Q: What does r2SCAN meta-GGA give for orthorhombic S3SmTb (Pnma, orthorhombic)?
A: The energy spacing of the two uppermost valence bands is 0.00 eV.